Computed values

Crystal & System & Method & Remark & Result \\
\hline
amorphous phase of Al$_3$O$_3$N & reaction Al-O + H2 → Al-H + H-O of one molecule with one Al-O bond, at one 1.79 Å bond picked as typical, with the attacked Al bonded to 2 O and 2 N, and the leaving O to 3 Al at angles of 119° and 139° to the bond & transition-state theory on r²SCAN+rVV10 & not checked against measurements; a learned potential made the glass; other bonds change too; the search is unsure in glasses with a metal; rough, as the saddle's unstable mode wasn't resolved; the attacked bond doesn't fully break; no tunnelling or back reaction & decadic logarithm of the rate in s⁻¹, normalised per bond, with the dissolved molecules in equilibrium with 1 bar of gas at 400 °C -15.0; decadic logarithm of the rate in s⁻¹, normalised per bond, with the dissolved molecules in equilibrium with 1 bar of gas at 900 °C -5.9 \\
amorphous phase of TiSi$_2$O$_6$ & reaction Si-O + H2O → Si-OH + H-O of one molecule with one Si-O bond, at one 1.61 Å bond picked as typical, with the attacked Si bonded to 4 O, and the leaving O to 2 Si at an angle of 134° to the bond & transition-state theory on r²SCAN+rVV10 & not checked against measurements; a learned potential made the glass; other bonds change too; may be several orders of magnitude too high; the search is unsure in glasses with a metal; rough, as the saddle's unstable mode wasn't resolved; the attacked bond doesn't fully break; counted from a lower form of the glass; no tunnelling or back reaction & decadic logarithm of the rate in s⁻¹, normalised per bond, with the dissolved molecules in equilibrium with 1 bar of gas at 25 °C -22.9 \\
amorphous hydrogenated silicon with 10 at.% hydrogen content (simulated as H$_{12}$Si$_{108}$) & reaction Si-Si + CH3OH → Si-OCH3 + H-Si of one molecule with one Si-Si bond, at one 2.38 Å bond picked as typical, with the attacked Si bonded to 4 Si, and the leaving Si to 4 Si at angles of 96°, 110° and 131° to the bond & transition-state theory on r²SCAN+rVV10 & not checked against measurements; a learned potential made the glass; other bonds change too; some cells of the glass have a lower form; the highest of 2 saddles; no tunnelling or back reaction & decadic logarithm of the rate in s⁻¹, normalised per bond, with the dissolved molecules in equilibrium with 1 bar of gas at 400 °C -16.8; decadic logarithm of the rate in s⁻¹, normalised per bond, with the dissolved molecules in equilibrium with 1 bar of gas at 900 °C -7.8 \\
amorphous phase of InGaZnO$_4$ & reaction Ga-O + CH3OH → Ga-OCH3 + H-O of one molecule with one Ga-O bond, at one 1.91 Å bond picked for a low transition state, with the attacked Ga bonded to 5 O, and the leaving O to 2 Ga and 1 In at angles of 104° and 105° to the bond & transition-state theory on r²SCAN+rVV10 & not checked against measurements; a learned potential made the glass; other bonds change too; the search is unsure in glasses with a metal; rough, as the saddle's unstable mode wasn't resolved; no tunnelling or back reaction & decadic logarithm of the rate in s⁻¹, normalised per bond, with the dissolved molecules in equilibrium with 1 bar of gas at 400 °C -1.7; decadic logarithm of the rate in s⁻¹, normalised per bond, with the dissolved molecules in equilibrium with 1 bar of gas at 900 °C 0.3 \\
amorphous phase of Al$_2$SiO$_5$ & reaction Si-O + HCl → Si-Cl + H-O of one molecule with one Si-O bond, at one 1.57 Å bond picked for a low transition state, with the attacked Si bonded to 4 O, and the leaving O to 1 Si and 1 Al at an angle of 134° to the bond & transition-state theory on r²SCAN+rVV10 & not checked against measurements; a learned potential made the glass; other bonds change too; the search is unsure in glasses with a metal; the attacked bond doesn't fully break; includes a lasting rearrangement of the glass; no tunnelling or back reaction & decadic logarithm of the rate in s⁻¹, normalised per bond, with the dissolved molecules in equilibrium with 1 bar of gas at 400 °C -2.3; decadic logarithm of the rate in s⁻¹, normalised per bond, with the dissolved molecules in equilibrium with 1 bar of gas at 900 °C 0.9 \\
amorphous Zn2SiO4 & reaction Zn-O + CH3OH → Zn-OCH3 + H-O of one molecule with one Zn-O bond, at one 2.11 Å bond picked as typical, with the attacked Zn bonded to 4 O, and the leaving O to 1 Si and 3 Zn at angles of 83°, 85° and 125° to the bond & transition-state theory on r²SCAN+rVV10 & not checked against measurements; a learned potential made the glass; other bonds change too; may be several orders of magnitude too high; the search is unsure in glasses with a metal; a higher saddle may lie on the way; no tunnelling or back reaction & decadic logarithm of the rate in s⁻¹, normalised per bond, with the dissolved molecules in equilibrium with 1 bar of gas at 25 °C -32.8 \\
amorphous Y2O3 & reaction Y-O + NH3 → Y-NH2 + H-O of one molecule with one Y-O bond, at one 2.19 Å bond picked for a low transition state, with the attacked Y bonded to 6 O, and the leaving O to 3 Y at angles of 113° and 124° to the bond & transition-state theory on r²SCAN+rVV10 & not checked against measurements; a learned potential made the glass; other bonds change too; may be several orders of magnitude too high; the search is unsure in glasses with a metal; the attacked bond doesn't fully break; includes a lasting rearrangement of the glass; no tunnelling or back reaction & decadic logarithm of the rate in s⁻¹, normalised per bond, with the dissolved molecules in equilibrium with 1 bar of gas at 25 °C 7.6 \\
amorphous TeO2 & reaction Te-O + H2O → Te-OH + H-O of one molecule with one Te-O bond, at one 2.13 Å bond picked for a low transition state, with the attacked Te bonded to 4 O, and the leaving O to 2 Te at an angle of 112° to the bond & transition-state theory on r²SCAN+rVV10 & not checked against measurements; a learned potential made the glass; other bonds change too; may be several orders of magnitude too high; a higher saddle may lie on the way; no tunnelling or back reaction & decadic logarithm of the rate in s⁻¹, normalised per bond, with the dissolved molecules in equilibrium with 1 bar of gas at 25 °C 2.9 \\
amorphous phase of CaMgSi$_2$O$_6$ & reaction Mg-O + NH3 → Mg-NH2 + H-O of one molecule with one Mg-O bond, at one 2.19 Å bond picked as typical, with the attacked Mg bonded to 6 O, and the leaving O to 1 Si, 2 Mg and 1 Ca at angles of 93°, 113° and 138° to the bond & transition-state theory on r²SCAN+rVV10 & not checked against measurements; a learned potential made the glass; other bonds change too; may be several orders of magnitude too high; the search is unsure in glasses with a metal; no tunnelling or back reaction & decadic logarithm of the rate in s⁻¹, normalised per bond, with the dissolved molecules in equilibrium with 1 bar of gas at 25 °C -21.9 \\
amorphous phase of WO$_3$ & reaction W-O + H2O → W-OH + H-O of one molecule with one W-O bond, at one 1.94 Å bond picked as typical, with the attacked W bonded to 6 O, and the leaving O to 2 W at an angle of 121° to the bond & transition-state theory on r²SCAN+rVV10 & not checked against measurements; a learned potential made the glass; other bonds change too; its cells are open ones, with large voids; the search is unsure in glasses with a metal; the highest of 2 saddles; rough, as the saddle's unstable mode wasn't resolved; a higher saddle may lie on the way; no tunnelling or back reaction & decadic logarithm of the rate in s⁻¹, normalised per bond, with the dissolved molecules in equilibrium with 1 bar of gas at 400 °C 0.1; decadic logarithm of the rate in s⁻¹, normalised per bond, with the dissolved molecules in equilibrium with 1 bar of gas at 900 °C 2.1 \\